Calculated properties

compound, symmetry, system, method, remark, result
pristine m-ZrO2(-111), -, "ordered monolayer of the alcohol C4H10O (R-OH → RO* + H*, R = butyl, H* on a surface anion), 4.51 molecules/nm², 2 per cell", r2SCAN+rVV10 on rev-vdW-DF2 geometries, "not checked against measurements; protons moved, so the layer isn't quite the equation's product", reaction energy per molecule relative to the uncoated surface and gas-phase molecules (negative = favorable) -1.67 eV
vacancy on the Si site near the interface of SiO2 and relaxed Si0.5Ge0.5 (001), -, "1.8 Å into the Si0.5Ge0.5 from interface 2, at a site bonded to 1 Ge + 1 O + 2 Si", r2SCAN, one site in one model; shallow levels aren't counted, stable charge state at the VBM of Si0.5Ge0.5 0.00 e; equilibrium charge state with EF at the conduction band edge of Si0.5Ge0.5 -2 e
"zb-AlN:Mg,Hf with Mg on 12.5% and Hf on 12.5% of cation sites", -, "fully relaxed, single Al36Mg6Hf6N48 SQS", PBEsol, not checked against measurements, energy relative to the wurtzite phase 37.9 meV per formula unit
surface reaction Si3H8* → SiH3SiHSiH3* + H* on the (111) face of NiSi with mixed Ni–Si termination and 1.9 preadsorbed OCH(CH3)CH2N(CH3)2 per nm², -, "1.54 nm² cell, dmap: 1-dimethylamino-2-propoxide", rev-vdW-DF2, this method missed its lab check on clean surfaces' barriers; the layer has a lower arrangement that the search missed; any barrier to entering the layer is left out, TS energy vs. gas-phase reactant -0.43 eV
Ag, Fm-3m, "chlorine hopping between interstitial positions, p(HCl) = p(H2) = 1 bar, assuming a dilute solution and no compound formation", r2SCAN + harmonic transition-state theory, not checked against measurements, log₁₀[Φ/(atoms m⁻¹ s⁻¹)] at 100 °C -27.2; log₁₀[Φ/(atoms m⁻¹ s⁻¹)] at 400 °C -7.3; log₁₀[Φ/(atoms m⁻¹ s⁻¹)] at 800 °C 2.0
Zn7MgSe8, F-43m, "barium substitutional on zinc (Ba_Zn), chemically ordered alloy, 4b position with a first shell of 4 Se at a mean radius of 2.47 Å, each μ fixed at its elemental-phase value", rev-vdW-DF2 with HSE06 band edges, not converged with the cell's size; not checked against measurements, formation energy for EF in the middle of the band gap -0.73 eV; most stable charge state with the Fermi level at midgap 0.00 e
amorphous InGaZnO_x (In/Ga/Zn molar ratio 1/3/6), -, "O atom (neighbours Ga at 1.78 Å (which has 4 O), Zn at 1.89 Å (4 O), Zn at 1.94 Å (4 O); H at 2.30 Å; 2.3 Å from the defect) at interstitial H (charge -1; as H on metal; nearest metals Zn at 1.6 Å, Zn at 1.8 Å, Zn at 2.6 Å, Ga at 2.9 Å and Ga at 3.4 Å)", r2SCAN, such values missed their lab check; a learned potential made the glass; usually not the lowest form at this charge; includes a lasting rearrangement of the glass, ¹⁷O quadrupole coupling C_Q (eQV_zz/h) 5.37 MHz; quadrupole asymmetry parameter η 0.42
amorphous InGaZnO_x (In/Ga/Zn molar ratio 2/2/1), -, hydroxyl's O at interstitial H (charge +1), LAK with a full core hole on r2SCAN geometries, such values missed their lab check; a learned potential made the glass; some sites include a lasting rearrangement of the glass, "onset energy E_onset of the O K absorption edge at 0.25 Mb (average of 33 site values, 1 eV broadening, calibrated against the measured ZnO peak) 533.59 eV; photon energy at which the O K-edge absorption cross-section rises to 0.25 Mb (lowest of 33 sites, 1 eV broadening, calibrated on the experimental ZnO peak) 532.58 eV; O K-edge XANES onset energy (maximum across 33 sites, 0.25 Mb cross-section criterion, 1 eV broadening, energy scale aligned with the measured ZnO peak) 534.56 eV; 1σ width of the distribution of O K-edge absorption onset energies over 33 sites 0.48 eV; 3-site average of the K-shell photoabsorption threshold Eth of O in 2-fold Ga coordination (0.25 Mb crossing, 1 eV smearing, calibrated to the experimental ZnO peak position) 534.16 eV"
pristine Rh(111) slab, -, "band of the antisymmetric C-H stretch of CH2 bonded to C and Zn (mixed with the antisymmetric C-H stretch of CH3 bonded to C; one mode per cell) at the reacting site after the step ZnEt2 → ZnEt* + Et*, 1.0 nm² surface cell", PBEsol, not checked against measurements; the product may have lower forms, infrared band strength per cell for out-of-plane polarisation 0.0 km/mol
HfSiO4, I41/amd, nickel substitutional on hafnium (Ni_Hf), r2SCAN, -, Bader charge of the Ni atom in charge state +2 1.62 e; Bader charge of the Ni atom in charge state -1 1.64 e; Bader charge of the Ni atom in charge state -2 1.41 e; Bader charge of the Ni atom in charge state -3 0.87 e
amorphous Ga-Zn oxide (Ga:Zn = 1:2), -, "Ga atom (bonded to 5 O at 1.83 to 2.24 Å), defect-free, quenched sample 4", LAK on r2SCAN geometries, such values missed their lab check; a learned potential made the glass, C_Q(⁷¹Ga) 22.3 MHz
clean a-HfO2, -, "ligand transfer O* + Htfac → O-H* + tfac* (tfac = trifluoroacetylacetonate), which hands tfac to a top Hf atom (originally bonded to 5 O), 1.19 nm² supercell", r2SCAN+rVV10, one patch of a glass that a learned potential made, product-state length of the new O-Hf bond 2.15 Å; product-state length of the new H-O bond 0.96 Å
Si interstitial defect near the interface between SiO2 and the underlying Si3N4, -, "2.4 Å deep in amorphous Si3N4 measured from interface 1, +2 state with 2 N, 1 O and 1 Si neighbours, -2 state with 2 N and 1 Si neighbours", HSE06, one site in one model; includes a wider rearrangement of the stack; the defect moves or rebonds away from this site; its depth differs with its charge; this method missed its lab check, "E(0/-2) − EV, with EV of amorphous Si3N4 3.30 eV; (0/-2) charge transition level below the CBM of amorphous Si3N4 1.14 eV; E(0/-2) − EV, with EV of amorphous SiO2 5.72 eV; (0/-2) charge transition level below the CBM of amorphous SiO2 1.76 eV"
"TiN(100) with 3 F substituted for each N at 1.4 per nm², from the bare surface", -, "recoil ejection of TiF from the surface, 8.397 eV recoil of TiF as a whole along the outward surface normal, with 4 Ti-N and 1 Ti-F bonds to the surface and Ti 1.79 Å below the highest atom, 0.71 nm² cell, 0 K, single trajectory", r2SCAN molecular dynamics, -, largest displacement of any substrate atom when the TiF fragment breaks free of the surface 0.21 Å
bixbyite In2O3, Ia-3, "Cd on In's site, on the In site with 6 O neighbours at a mean 2.19 Å, net spin 2 μB at charge +1 and 1 μB at charge 0", DD-r2SCAN, the same atoms are lower as another defect; such values missed their lab check, "E_rel (q = +1, from the q = 0 geometry) 0.83 eV; Huang–Rhys factor in charge state +1, starting from the geometry of charge state 0 29; effective vibrational energy ħΩ of the charge +1 state along the +1/0 configuration coordinate 24 meV; E_rel (q = 0, from the q = +1 geometry) 0.97 eV; Huang–Rhys factor in charge state 0, starting from the geometry of charge state +1 32; effective vibrational energy ħΩ of the charge 0 state along the +1/0 configuration coordinate 26 meV"
hydroxylated bixbyite Y2O3(111) surface with 3.1 bridging OH groups per nm², -, "surface Y atom (bonded to 5 O, and to O of the adsorbate; 1.5 Å below the adsorbate-free surface's top heavy atom; one of 2 alike) beside reacted hexafluoroacetylacetone (enol) (split into C5HF6O2 (on Y) and H (on O)), at a coverage of 0.52/nm²", PBEsol ΔSCF on r2SCAN+rVV10 geometries, "its lab check passed, but had no case like this; its calibration, in a metal, may not carry over; other products may be lower; less sure for a transition metal in a compound", "Y 3d5/2 binding energy (referenced to the vacuum level of the adsorbate-free surface, calibrated to one measured line) 160.15 eV"
Cl(ads) on tetragonal WSi2(112) with Si termination and 7.2 N(ads) per nm² already present, -, supercell area of 1.24 nm², r2SCAN+rVV10//rev-vdW-DF2, the same calculation in rev-vdW-DF2 missed its lab check on clean surfaces; the surface itself rearranges, "surface binding energy of the adsorbate, Eb (negative if bound) -3.95 eV; E_ads − E_ads(clean surface), positive if weaker -0.02 eV"
beta-Ga2O3, C2/m, "zirconium-oxygen pair (Zr_Ga–O_i), charge state -1, at the Ga site coordinated by 6 O at 1.94–2.07 Å", r2SCAN, such values missed their lab check, "initial-state O 1s core-level binding energy shift relative to the pristine crystal, averaged over 2 atoms at 3.1 Å from the defect center (higher value of 2 inequivalent site types at that distance) -0.47 eV; O 1s ΔBE (initial state, defective minus perfect crystal, 2-atom average at 3.5 Å from the defect center) -0.48 eV"
polar orthorhombic (Pca21) ZrO2 with Al on 3.12% of the cation sites and H on 1.56% of the anion sites, -, "stress-free, one quasi-random Zr31AlO63H cell, single domain, axis 1 the long one and 3 along the polarization as counted from fluorite", PBEsol, not checked against measurements, "d33 -3.1 pm/V; d31 -2.6 pm/V; d32 -3.0 pm/V; d15 -3.5 pm/V; d24 9.8 pm/V; effective thin-film piezoelectric constant d33,f, clamped in plane, along c -4.89 pm/V"
a-SiO2 with 2.1 OSiMe3/nm² and 2.1 OH/nm², -, "etch step (*O)3Si(OSi(CH3)3) + HF(g) → (*O)2SiF(OSi(CH3)3) + *OH (HF breaking the Si-O back bond), four-coordinate Si site, Si-O = 1.59/1.61/1.65/1.65 Å in the initial state, 1.65 Å bond dissociates, 1.45 nm² periodic cell", r2SCAN+rVV10, one patch of a glass that a learned potential made; one site of one small amorphous model, "E_HOMO (slab, before reaction, vs. vacuum) -7.00 eV; vacuum-aligned LUMO level of the starting slab -1.40 eV; change in outward dipole moment per cell from the initial surface to the transition state -0.20 e Å"
amorphous In-Ga oxide (In:Ga = 1:5), -, "O atom (of a hydroxyl; neighbours Ga at 1.91 Å (which has 4 O), Ga at 1.97 Å (5 O); H at 0.999 Å; 1.0 Å from the defect) at interstitial H (charge +1; as a hydroxyl; nearest metals Ga at 2.3 Å, Ga at 2.4 Å, Ga at 2.5 Å, In at 3.1 Å and In at 3.2 Å), 1 eV broadening, energy scale calibrated to ZnO's measured peak", r2SCAN with half a core hole, such values missed their lab check; a learned potential made the glass, O K-edge onset energy (σ = 0.25 Mb) 534.32 eV; intensity-weighted mean energy of the O K-edge absorption (528–548 eV) 540.35 eV; energy of the 1st of 2 peaks in the oxygen K-edge X-ray absorption spectrum 536.3 eV; position of the 2nd of 2 oxygen K-edge absorption peaks 540.2 eV
TiCpCl3 adsorbed on Si/Ti-terminated C54-TiSi2(131) (axes a < b < c), -, -, rev-vdW-DF2, "some starts fell apart, so it may be short-lived", shortest adsorbate-to-substrate Ti–Si bond distance 2.52 Å; d_min(Ti_ads-Ti_surf) 3.27 Å; shortest adsorbate-to-substrate Cl–Ti bond distance 2.37 Å; maximum Ti–C bond distance in the adsorbate 2.45 Å; longest C-C bond length in the adsorbate 1.42 Å; maximum Ti–Cl bond distance in the adsorbate 2.63 Å
elementary step SiH3CH3* → SiH2CH3* + H* on tetragonal MoSi2(112) (Si termination) with (CH3)3CN pre-adsorbed at 2.4 per nm², -, supercell area of 1.65 nm², optB88-vdW//rev-vdW-DF2, the same calculation in rev-vdW-DF2 missed its lab check on clean surfaces' barriers; the clean surface's cell may differ in width; it binds differently on the clean surface, "ΔEa,app (covered − clean), with gas-phase reference states 0.80 eV"
bare Mo(110), -, "C atom (bonded to H and 2 C, and to Mo of the surface; C-C 1.46 to 1.47 Å, C-surface Mo 2.45 Å) of intact adsorbed (benzene)(1,3-cyclohexadiene)ruthenium, coverage 0.89 per nm²", r2SCAN+rVV10, "partly dissociated, with a bond stretched by over 18%", length of the C–H bond 1.09 Å; vertical position with respect to the top non-H surface atom prior to adsorption 2.1 Å
splitting of SiH3-GeH3 (model cluster for SiGe) at its Si–Ge bond by the OH⁻ anion together with the N(CH3)4⁺ cation in aqueous medium, -, "3 additional explicit water molecules, 1 M preassociated etchant, associative pathway", ωB97M-V/SMD//B3LYP-D4, "this method missed its lab check; no saddle was found, so a constrained structure stands in for it; in ωB97M-V/SMD it lies below a neighboring minimum, so is no barrier from that side", Gibbs free energy of TS2 (Si–Ge bond cleavage) relative to the separated reactants at 25 °C 11.0 kJ mol⁻¹
gaseous Ca(O2CH)2, -, name: bis(formato)calcium, binary-encounter-Bethe (BEB) theory on G0W0 levels//ωB97X-D3(BJ), not checked against measurements, 12 eV total electron ionisation (EI) cross-section 0.144 Å²; 15 eV total electron ionisation (EI) cross-section 1.27 Å²; 20 eV total electron ionisation (EI) cross-section 3.64 Å²; 30 eV total electron ionisation (EI) cross-section 7.54 Å²; 50 eV total electron ionisation (EI) cross-section 11.3 Å²; 70 eV total electron ionisation (EI) cross-section 12.5 Å²
the gas-phase abstraction HfI4 + SiCl3 → HfI3 + SiCl3I, -, -, transition-state theory with Eckart tunneling on PW6B95-D3(BJ)//ωB97X-D3(BJ), "not checked against measurements; part of the path wasn't followed, so the barrier may be higher; strong spin-orbit coupling is left out", log10(k∞/cm³ molecule⁻¹ s⁻¹) at 100 °C -17.0; log10(k∞/cm³ molecule⁻¹ s⁻¹) at 200 °C -16.0; log10(k∞/cm³ molecule⁻¹ s⁻¹) at 300 °C -15.7; log10(k∞/cm³ molecule⁻¹ s⁻¹) at 400 °C -15.5
gaseous CF3CN, -, name: trifluoroacetonitrile, binary-encounter-Bethe (BEB) theory on G0W0 levels//ωB97X-D3(BJ), not checked against measurements, 200 eV total electron ionisation (EI) cross-section 6.93 Å²; 500 eV total electron ionisation (EI) cross-section 4.54 Å²; 1000 eV total electron ionisation (EI) cross-section 2.88 Å²
gas-phase proton-transfer reaction Ta(CH3)(OH)2Cl2 + H2O → Ta(OH)3Cl2 + CH4, -, -, r2SCAN-D4//ωB97X-D3(BJ), the same calculation in ωB97M-V missed its lab check on transition metals' reaction enthalpies, heat of reaction ΔH at 298 K -144.4 kJ mol⁻¹
solid Ba(C5Me5)2(C4H13N3) (C4H13N3 has SMILES NCCNCCN), -, "ordered model of a disordered molecular solid, C2/c symmetry, primitive-cell Z = 4", r2SCAN+rVV10//rev-vdW-DF2, the same calculation in rev-vdW-DF2 missed its lab check on differences between like compounds, solid-to-gas enthalpy change at 298 K 181.1 kJ mol⁻¹
a-In-Zn-O (cation ratio In:Zn = 1:2), -, "O atom (neighbours Zn at 1.99 Å (which has 3 O), Zn at 2.01 Å (4 O), In at 2.14 Å (5 O), In at 2.19 Å (6 O); 3.48 Å from the defect) at an O vacancy (charge +2; the missing O was bonded to 2 In and 1 Zn; nearest metals In at 2.1 Å, Zn at 2.2 Å, In at 2.3 Å, Zn at 2.6 Å and Zn at 3.2 Å), 1 eV smearing, energy calibration from the experimental ZnO peak position", LAK with a full core hole on r2SCAN geometries, not checked against measurements; a learned potential made the glass, "O K-edge σ_abs at peak 1 of 5 0.77 Mb; σ_peak (O K-edge, 2nd of 5 peaks) 0.91 Mb; O K-edge XANES intensity at the top of peak 3 of 5 (as a cross section) 0.70 Mb; maximum cross-section of the 4th of 5 peaks in the O K-edge absorption spectrum 0.56 Mb; maximum cross-section of the 5th of 5 peaks in the O K-edge absorption spectrum 0.35 Mb"
amorphous In-Ga-Zn oxide (In:Ga:Zn = 3:2:1), -, "O atom (bonded to 1 In, 2 Ga and 1 Zn; 3.68 Å from the defect) at interstitial H (charge -1; as a hydroxyl; nearest metals Ga at 2.4 Å, In at 2.8 Å, Zn at 2.9 Å, Zn at 3.0 Å and Ga at 3.6 Å)", r2SCAN, "such values missed their lab check; a learned potential made the glass; it may ionize in a larger cell; metals trap two of the electrons, and in HSE06 such forms are almost never as stable as charge +1; includes a lasting rearrangement of the glass", ¹⁷O quadrupole coupling C_Q (eQV_zz/h) -2.85 MHz; quadrupole asymmetry parameter η 0.39